Simulation summary

aqueous speciation reaction [NbO(C2H3O2)(OH)2(H2O)] + H2O = [NbO(C2H3O2)(OH)3(H2O)]^- + H^+, ligand, in any protonation state: acetate by ωB97M-V/SMD//B3LYP-D4 with 12 explicit outer waters (remark: this method missed its lab check; the method's mean absolute error on like measurements is 1.6 log units) → acid dissociation constant (pKa) at 25 °C 1.7, ΔG°_rxn(25 °C) 9.6 kJ mol⁻¹
dissociation of [Co(H3SiO4)(H2O)5]⁺ into [Co(H3SiO4)(OH)(H2O)4] and H⁺ in aqueous solution, ligand, in any protonation state: silicate by LC-ωPBE-D3(BJ)/SMD//B3LYP-D4 with no outer waters and a literature proton hydration energy (remark: the same calculation in ωB97M-V/SMD missed its lab check; the method's mean absolute error on like measurements is 4.1 log units) → acid dissociation constant (pKa) at 25 °C 11.4
the aqueous equilibrium [Si(C2H4NO2)(OH)4]⁻ + H2O ⇌ [Si(C2H4NO2)(OH)5]²⁻ + H⁺, ligand, in any protonation state: glycinate by DLPNO-CCSD(T)/CBS//B3LYP-D4 plus ωB97M-V/SMD solvation with no outer waters and a literature proton hydration energy (remark: the same calculation in ωB97M-V/SMD missed its lab check; the method's mean absolute error on like measurements is 4.4 log units) → acid dissociation constant (pKa) at 25 °C 25.2
[Ga(C2H3O2)(H2O)5]²⁺(aq) ⇌ [Ga(C2H3O2)(OH)(H2O)4]⁺(aq) + H⁺(aq), ligand, in any protonation state: acetate by PBE0-D3(BJ)/SMD//B3LYP-D4 with 12 explicit outer waters (remark: the same calculation in ωB97M-V/SMD missed its lab check; the method's mean absolute error on like measurements is 2.2 log units; a structure keeps a stray imaginary mode) → acid dissociation constant (pKa) at 25 °C 3.3
[Ta(C4H4O6)(OH)3(H2O)] = [Ta(C4H3O6)(OH)3]⁻ + H2O + H⁺ in water, ligand, in any protonation state: L-tartrate by r2SCAN-D4/SMD//B3LYP-D4 with no outer waters and a literature proton hydration energy (remark: the same calculation in ωB97M-V/SMD missed its lab check; the method's mean absolute error on like measurements is 4.0 log units) → acid dissociation constant (pKa) at 25 °C 0.1
the aqueous equilibrium [Ge(OH)2(H2O)] ⇌ [Ge(OH)3]⁻ + H⁺ by LC-ωPBE-D3(BJ)/SMD//B3LYP-D4 with no outer waters and a literature proton hydration energy (remark: the same calculation in ωB97M-V/SMD missed its lab check; the method's mean absolute error on like measurements is 4.1 log units) → acid dissociation constant (pKa) at 25 °C 7.1
dissociation of [NiF(H2O)5]⁺ into [NiF(OH)(H2O)4] and H⁺ in aqueous solution by PBE0-D3(BJ)/SMD//B3LYP-D4 with no outer waters and a literature proton hydration energy (remark: the same calculation in ωB97M-V/SMD missed its lab check; the method's mean absolute error on like measurements is 4.1 log units) → acid dissociation constant (pKa) at 25 °C 13.7
acid dissociation [NbOF4(H2O)]⁻ ⇌ [NbOF4(OH)]²⁻ + H⁺ in aqueous solution by PBE0-D3(BJ)/SMD//B3LYP-D4 with no outer waters and a literature proton hydration energy (remark: the same calculation in ωB97M-V/SMD missed its lab check; the method's mean absolute error on like measurements is 4.1 log units) → acid dissociation constant (pKa) at 25 °C 11.8
dissociation of [In(C6H4O2)(H2O)4]⁺ into [In(C6H4O2)(OH)(H2O)3] and H⁺ in aqueous solution, ligand, in any protonation state: catecholate by ωB97M-V/SMD//B3LYP-D4 with no outer waters and a literature proton hydration energy (remark: this method missed its lab check; the method's mean absolute error on like measurements is 4.1 log units) → acid dissociation constant (pKa) at 25 °C 2.0, ΔG°_rxn(25 °C) 11.5 kJ mol⁻¹
aqueous ionization of [Ru(C6H6O7)(H2O)4]⁺ to [Ru(C6H5O7)(H2O)3] and H⁺ accompanied by H2O loss, ligand, in any protonation state: citrate by ωB97M-V/SMD//B3LYP-D4 with 12 explicit outer waters (remark: this method missed its lab check; the method's mean absolute error on like measurements is 1.6 log units) → acid dissociation constant (pKa) at 25 °C -1.8, ΔG°_rxn(25 °C) -10.2 kJ mol⁻¹
reversible dissociation of HNCS(aq) to NCS⁻(aq) and H⁺(aq), ligand, in any protonation state: thiocyanate by PBE0-D3(BJ)/SMD//B3LYP-D4 with 12 explicit outer waters (remark: the method's mean absolute error on like measurements is 1.6 log units; a structure keeps a stray imaginary mode) → acid dissociation constant (pKa) at 25 °C -2.8
acid dissociation [Zr(OH)5(H2O)]⁻ ⇌ [Zr(OH)6]²⁻ + H⁺ in aqueous solution by r2SCAN-D4/SMD//B3LYP-D4 with 12 explicit outer waters (remark: the same calculation in ωB97M-V/SMD missed its lab check; the method's mean absolute error on like measurements is 2.6 log units) → acid dissociation constant (pKa) at 25 °C 8.8
[RuO3(OH)(H2O)] = [RuO4]⁻ + H2O + H⁺ in water by r2SCAN-D4/SMD//B3LYP-D4 with no outer waters and a literature proton hydration energy (remark: the same calculation in ωB97M-V/SMD missed its lab check; the method's mean absolute error on like measurements is 4.0 log units) → acid dissociation constant (pKa) at 25 °C -4.4
reversible dissociation of C2H4O2S(aq) to C2H3O2S⁻(aq) and H⁺(aq), ligand, in any protonation state: thioglycolate by DLPNO-CCSD(T)/CBS//B3LYP-D4 plus ωB97M-V/SMD solvation with no outer waters and a literature proton hydration energy (remark: the same calculation in ωB97M-V/SMD missed its lab check; the method's mean absolute error on like measurements is 3.2 log units) → acid dissociation constant (pKa) at 25 °C 7.2
the aqueous equilibrium [Au(OH)2(H2O)2]⁺ ⇌ [Au(OH)3(H2O)] + H⁺ by ωB97M-V/C-PCM//B3LYP-D4 with no outer waters and a literature proton hydration energy (remark: the same calculation in ωB97M-V/SMD missed its lab check) → acid dissociation constant (pKa) at 25 °C -6.9
aqueous-phase deprotonation step [Pd(OH)2(H2O)2] → [Pd(OH)3(H2O)]⁻ + H⁺ by ωB97M-V/SMD//B3LYP-D4 with no outer waters and a literature proton hydration energy (remark: this method missed its lab check; the method's mean absolute error on like measurements is 4.1 log units) → acid dissociation constant (pKa) at 25 °C 9.0, ΔG°_rxn(25 °C) 51.2 kJ mol⁻¹
the aqueous equilibrium [Ta(C3H2O4)(OH)3(H2O)] ⇌ [TaO(C3H2O4)(OH)2(H2O)]⁻ + H⁺, ligand, in any protonation state: malonate by ωB97M-V/C-PCM//B3LYP-D4 with no outer waters and a literature proton hydration energy (remark: the same calculation in ωB97M-V/SMD missed its lab check) → acid dissociation constant (pKa) at 25 °C 0.5
the aqueous equilibrium [Ga(H3SiO4)(H2O)5]²⁺ ⇌ [Ga(H3SiO4)(OH)(H2O)4]⁺ + H⁺, ligand, in any protonation state: silicate by ωB97M-V/SMD//B3LYP-D4 with 12 explicit outer waters plus a DLPNO-CCSD(T) correction found without them (remark: the same calculation in ωB97M-V/SMD missed its lab check; the method's mean absolute error on like measurements is 1.9 log units) → acid dissociation constant (pKa) at 25 °C 3.3
[Ru(NH3)2(H2O)4]²⁺(aq) ⇌ [Ru(NH3)2(OH)(H2O)3]⁺(aq) + H⁺(aq) by ωB97M-V/C-PCM//B3LYP-D4 with no outer waters and a literature proton hydration energy (remark: the same calculation in ωB97M-V/SMD missed its lab check) → acid dissociation constant (pKa) at 25 °C 10.3
[Pt(NH3)2(H2O)2]²⁺(aq) ⇌ [Pt(NH3)2(OH)(H2O)]⁺(aq) + H⁺(aq) by PBE0-D3(BJ)/SMD//B3LYP-D4 with no outer waters and a literature proton hydration energy (remark: the same calculation in ωB97M-V/SMD missed its lab check; the method's mean absolute error on like measurements is 4.1 log units) → acid dissociation constant (pKa) at 25 °C 3.5
the aqueous equilibrium [MnO2(OH)2] ⇌ [MnO3(OH)]⁻ + H⁺ by PBE0-D3(BJ)/SMD//B3LYP-D4 with no outer waters and a literature proton hydration energy (remark: the same calculation in ωB97M-V/SMD missed its lab check; the method's mean absolute error on like measurements is 4.1 log units) → acid dissociation constant (pKa) at 25 °C -0.2
aqueous-phase deprotonation step [Rh(OH)3(H2O)3] → [Rh(OH)4(H2O)2]⁻ + H⁺ by ωB97M-V/C-PCM//B3LYP-D4 with no outer waters and a literature proton hydration energy (remark: the same calculation in ωB97M-V/SMD missed its lab check) → acid dissociation constant (pKa) at 25 °C 12.3
the aqueous equilibrium [MgF(H2O)5]⁺ ⇌ [MgF(OH)(H2O)4] + H⁺ by LC-ωPBE-D3(BJ)/SMD//B3LYP-D4 with no outer waters and a literature proton hydration energy (remark: the same calculation in ωB97M-V/SMD missed its lab check; the method's mean absolute error on like measurements is 4.1 log units) → acid dissociation constant (pKa) at 25 °C 16.5
[Mn(OH)(H2O)5]²⁺(aq) ⇌ [Mn(OH)2(H2O)4]⁺(aq) + H⁺(aq) by PBE0-D3(BJ)/SMD//B3LYP-D4 with 12 explicit outer waters (remark: the same calculation in ωB97M-V/SMD missed its lab check; the method's mean absolute error on like measurements is 2.2 log units; a structure keeps a stray imaginary mode) → acid dissociation constant (pKa) at 25 °C 2.5
deprotonation of C5H10NO4⁺ to C5H9NO4 and H⁺ in aqueous solution, ligand, in any protonation state: L-glutamate by r2SCAN-D4/SMD//B3LYP-D4 with 12 explicit outer waters (remark: the method's mean absolute error on like measurements is 2.0 log units) → acid dissociation constant (pKa) at 25 °C 0.5
aqueous-phase deprotonation [Mn(NH3)3(H2O)3]²⁺ → [Mn(NH3)3(OH)(H2O)]⁺ + H⁺ + H2O by PBE0-D3(BJ)/SMD//B3LYP-D4 with no outer waters and a literature proton hydration energy (remark: the same calculation in ωB97M-V/SMD missed its lab check; the method's mean absolute error on like measurements is 4.1 log units) → acid dissociation constant (pKa) at 25 °C 12.4
the aqueous equilibrium [WO3(OH)]⁻ ⇌ [WO4]²⁻ + H⁺ by r2SCAN-D4/SMD//B3LYP-D4 with no outer waters and a literature proton hydration energy (remark: the same calculation in ωB97M-V/SMD missed its lab check; the method's mean absolute error on like measurements is 4.0 log units) → acid dissociation constant (pKa) at 25 °C 9.6
[CdCl2(H2O)4] = [CdCl2(OH)(H2O)2]⁻ + H2O + H⁺ in water by ωB97M-V/SMD//B3LYP-D4 with no outer waters and a literature proton hydration energy (remark: this method missed its lab check; the method's mean absolute error on like measurements is 4.1 log units) → acid dissociation constant (pKa) at 25 °C 9.7, ΔG°_rxn(25 °C) 55.2 kJ mol⁻¹
[FeF(H2O)5]²⁺(aq) ⇌ [FeF(OH)(H2O)4]⁺(aq) + H⁺(aq) by r2SCAN-D4/SMD//B3LYP-D4 with 12 explicit outer waters (remark: the same calculation in ωB97M-V/SMD missed its lab check; the method's mean absolute error on like measurements is 2.6 log units) → acid dissociation constant (pKa) at 25 °C -0.3
the aqueous equilibrium [Zn(C6H5N3)(H2O)5]²⁺ ⇌ [Zn(C6H4N3)(H2O)5]⁺ + H⁺, ligand, in any protonation state: benzotriazole by PBE0-D3(BJ)/SMD//B3LYP-D4 with no outer waters and a literature proton hydration energy (remark: the same calculation in ωB97M-V/SMD missed its lab check; the method's mean absolute error on like measurements is 4.1 log units) → acid dissociation constant (pKa) at 25 °C 6.2
aqueous-phase deprotonation step [VOF3(H2O)2] → [VOF3(OH)(H2O)]⁻ + H⁺ by LC-ωPBE-D3(BJ)/SMD//B3LYP-D4 with no outer waters and a literature proton hydration energy (remark: the same calculation in ωB97M-V/SMD missed its lab check; the method's mean absolute error on like measurements is 4.1 log units) → acid dissociation constant (pKa) at 25 °C 2.0
aqueous equilibrium [MnCl3(H2O)2]⁻ ⇌ [MnCl3(OH)]²⁻ + H2O + H⁺ by LC-ωPBE-D3(BJ)/SMD//B3LYP-D4 with no outer waters and a literature proton hydration energy (remark: the same calculation in ωB97M-V/SMD missed its lab check; the method's mean absolute error on like measurements is 4.1 log units) → acid dissociation constant (pKa) at 25 °C 12.3